Simulation summary

reaction SiH₂F₂(a) → SiH₂F(a) + F(a) on PtSi(011), Si termination, b < a < c axis convention; rev-vdW-DF2; F-Si distance in the transition state (breaking bond): 1.87 Å; magnitude of the transition state's imaginary frequency (rigid slab): 223 cm-1; net Bader charge on the adsorbate in the transition state: -0.28 e; zero-point correction to the forward barrier: -0.04 eV
gas-phase reaction Si(nPr)Cl3 + H2O → SiCl3(OH) + C3H8; CCSD(T)//PBE0-D3(BJ); reaction enthalpy at 298 K: -87.5 kJ/mol
MgO, interstitial Al (Alᵢ) diffusion, path: the lowest for long-range travel, charge +3; hybrid DFT (HSE06) (remark: not checked against measurements); migration barrier: 1.24 eV; migration volume (positive if pressure raises the barrier): 0.2 Å³; slope of the migration barrier with tensile biaxial strain in the (001) plane: -2 meV/%; slope of the migration barrier with tensile strain under uniaxial stress along [110] (minimum over orientations): -11 meV/%; slope of the migration barrier with tensile strain under uniaxial stress along [110] (maximum over orientations): 8 meV/%
molybdenite (MoS₂) (P6₃/mmc), Cl-C pair (Cl(S)–C(S)), 2H polytype, at the measured lattice, charge -1, C3v symmetry, local vibrational mode: the highest of 2, 2-fold degenerate; DFT (r2SCAN); share of the mode's kinetic energy (on the defect's C): 0.94
zinc-blende ZnS (F-43m), H-Na pair (Hᵢ–Na(Zn)), charge 0, C3v symmetry, local vibrational mode: the 8th highest of 8, 2-fold degenerate, in a phonon gap; DFT (r2SCAN); share of the mode's kinetic energy (on the defect's Na): 0.12; share of the mode's kinetic energy (on a Zn 2.81 Å from the defect's Na, the highest in share of 3 such): 0.06; share of the mode's kinetic energy (on an S 2.53 Å from the defect's Na, the highest in share of 3 such): 0.06; share of the mode's kinetic energy (on an S 2.53 Å from the defect's Na, the 2nd highest in share of 3 such): 0.06; share of the mode's kinetic energy (on an S 2.53 Å from the defect's Na, the 3rd highest in share of 3 such): 0.06; share of the mode's kinetic energy (on a Zn 2.81 Å from the defect's Na, the 2nd highest in share of 3 such): 0.06
amorphous oxide with a metal composition of In:Ga:Zn = 2:3:1, O atom (bonded to 3 Ga; 3.90 Å from the defect) at an O vacancy (charge +2; the missing O was bonded to 1 In and 2 Ga; nearest metals In at 2.2 Å, Ga at 2.2 Å, Ga at 2.3 Å, In at 3.4 Å and Zn at 3.4 Å); LAK on r2SCAN geometries (remark: such values missed their lab check; a learned potential made the glass); quadrupole coupling C_Q of ¹⁷O: 5.11 MHz
bare Cr2O3(01-12), 1.32 nm² cell; HSE06-D3(BJ)//r2SCAN+rVV10; highest occupied level of the slab (relative to vacuum): -6.39 eV; lowest unoccupied level of the slab (relative to vacuum): -2.85 eV
the aqueous equilibrium [RuF5(H2O)]²⁻ + F⁻ ⇌ [RuF6]³⁻ + H2O; LC-ωPBE-D3(BJ)/SMD//B3LYP-D4 with no outer waters (remark: the same calculation in ωB97M-V/SMD missed its lab check; the method's mean absolute error on like measurements is 8.8 log units); log10 of the binding constant at 25 °C: 4.1
β-Si3N4(0001) with 6.0 NH2 and 6.0 NH per nm², Cl atom (bonded to Si; one of 2 alike) of intact adsorbed SiCl2, coverage 0.67 per nm²; r2SCAN+rVV10 (remark: at best metastable, as a reacted form is lower); bond length Cl-Si: 2.17 Å; height above the adsorbate-free surface's top heavy atom: 2.5 Å
unsupported 5-cation-layer HfO₂ (001) slab cleaved from the antipolar Pbca phase, Miller indices referred to a 10.0 × 5.2 × 5.0 Å cell, clean surface; LDA on r2SCAN+rVV10 geometries (remark: not checked against measurements); surface energy (mean of both faces): 2.02 J/m²; energy relative to the bulk monoclinic (P21/c) phase: 684.6 meV per cation; energy of the crystal that it was cut from relative to the bulk monoclinic (P21/c) phase: 28.9 meV per cation; magnitude of the difference between its faces' vacuum levels: 0.00 eV
a single Co adatom on bare TiC(100); r2SCAN+rVV10; distance to the nearest C atom (at its lowest site): 1.98 Å; height above the clean surface's outermost atom (at its lowest site): 1.52 Å; Bader charge (at its lowest site): 0.36 e; magnitude of its Hirshfeld spin moment (at its lowest site): 1.79 μB
transition state of the gas-phase ligand exchange WH2Cp2 + AlH3 → WH3Cp + AlH2Cp, reaction step 1 of 2 on the singlet potential energy surface; ωB97X-D3(BJ); magnitude of the imaginary frequency: 580 cm-1; W-Al distance (additional bond between the two reactants): 3.07 Å; W-Al Mayer bond order (additional bond between the two reactants): 0.22; total Hirshfeld charge on the first reactant's atoms: 0.32 e
the reaction SiH2N(C(CH3)(NCH3))(CH3)* → SiHN(C(CH3)(NCH3))(CH3)* + H* on Si-terminated NiSi2(111); harmonic transition-state theory on RPBE//rev-vdW-DF2; log10 of the forward rate constant in s⁻¹ (200 °C): 7.2; log10 of the forward rate constant in s⁻¹ (300 °C): 8.1; log10 of the forward rate constant in s⁻¹ (400 °C): 8.8; log10 of the backward rate constant in s⁻¹ (300 °C, per site at unit coverages): 8.1
CHCHCCHCH adsorbed on Ni-terminated δ-Ni2Si(100) (axes b < a < c); optB88-vdW//rev-vdW-DF2 (remark: the same calculation in rev-vdW-DF2 missed its lab check); formation energy (against CH4(g) and H2(g)): 5.74 eV
AlN, Al-site Sr (Sr(Al)), N_defect = 1e20 cm^-3, charge state -1, free-carrier scattering omitted; PBEsol (partly with r2SCAN force constants) + T-matrix and Boltzmann transport (remark: the same calculation in r2SCAN missed its lab check on dopants that give free carriers; the defect's scattering is probably a little low); lattice thermal conductivity at 300 K (perpendicular to c): 106 W/(m K); lattice thermal conductivity at 300 K (along c): 106 W/(m K)
Cl substituting for Mo at the coincidence interface of tetragonal MoSi2(110) with Si-terminated 3C-SiC(111), solute at its lowest-energy site, one per 0.71 nm², with SiC strained -2% and -2.3% to fit a 4:9 surface-cell match at 0.1° rotation; DFT (r2SCAN) (remark: an idealized interface, with no sites tried inside the SiC); shortest Cl-Si distance from the solute: 2.19 Å; shortest Cl-C distance from the solute: 2.84 Å; Bader charge of the Cl solute: -0.95 e; Hirshfeld magnetic moment of the Cl solute: 0.00 μB; Voronoi volume of the Cl solute: 16.3 Å³
EtCpH adsorbed on Al/Co-terminated CoAl(110), EtCpH: 1-ethylcyclopentadiene; optB88-vdW//rev-vdW-DF2 (remark: the same calculation in rev-vdW-DF2 missed its lab check); adsorption energy (negative if bound): -1.83 eV; formation energy (against CH4(g) and H2(g)): 5.25 eV
InGaZnO₄ quenched into the amorphous state at 3 K ps⁻¹, Ga atom (bonded to 4 O; to 5 O without the defect; 3.14 Å from the defect) at an O vacancy (charge 0; the missing O was bonded to 1 In, 1 Ga and 2 Zn; nearest metals Zn at 1.4 Å, Zn at 1.7 Å, In at 2.3 Å, Ga at 2.7 Å and Ga at 3.1 Å); DFT (r2SCAN) (remark: such values missed their lab check; a learned potential made the glass; includes a lasting rearrangement of the glass); quadrupole coupling C_Q of ⁷¹Ga: 16.4 MHz; field-gradient asymmetry η: 0.67
Sc(C₂H₅)Br₂* + H* → ScBr₂* + C₂H₆* step on the (111) surface of Al₃Sc with mixed Al/Sc termination; rev-vdW-DF2 (remark: this method puts whole depositions too far uphill); reaction energy (each species adsorbed separately): 0.02 eV
t-Hf₀.₅Zr₀.₅O₂:Ca (P42/nmc) with 9.38% Ca on the cation sublattice and 4.69% charge-compensating V_O on the O sublattice, zero pressure, one Zr₁₅Hf₁₄Ca₃O₆₁ SQS; r2SCAN+rVV10 (remark: the tetragonal cell is distorted, and is tetragonal only on average; nearer to cubic than to tetragonal); effective coordination number of O: 3.5; mean bond length of O: 2.152 Å
Si(100)-(2×1), with one F on each dimer atom, etch step (*Ge)2(*SiF)SiF + HF(g) → (*Ge)2SiF2 + *SiHF (HF breaking the Si-Si dimer bond; Ge in place of two of the site's Si neighbours), 1.18 nm² cell; rev-vdW-DF2//r2SCAN+rVV10 (remark: not checked against measurements); adsorption energy before reaction (negative if bound): -0.24 eV; reaction energy (from the separated reactants to the product): -1.47 eV
2×2 Ga adatom structure of clean GaN(0001), neutral As atom on N's site, cell cross-section 1.05 nm² parallel to the surface; r2SCAN+rVV10 (remark: this method missed its lab check); segregation energy from the sixth atomic layer to the second atomic layer (negative if favourable): -1.76 eV
fragmentation of gaseous IrHF₂⁺ to IrF₂⁺ and a neutral H atom; ωB97M-V//ωB97X-D3(BJ) (remark: not checked against measurements); dissociation energy at 0 K: 2.90 eV
a single Cu adatom on Mo(110) under 1.5% of biaxial compression; transition-state theory on RPBE with r2SCAN+rVV10's prefactor (remark: not checked against measurements); rate per path of hopping in the easiest direction (25 °C): 4.3e+08 s⁻¹; rate per path of hopping in the easiest direction (100 °C): 2.1e+09 s⁻¹; rate per path of hopping in the easiest direction (250 °C): 1.3e+10 s⁻¹; rate per path of hopping in the easiest direction (400 °C): 3.4e+10 s⁻¹